Q: What does PBEsol give for Ru2GaAl (space group No. 123) (remark: without LO-TO splitting)?
A: The highest Γ-point phonon frequency is 326 cm⁻¹.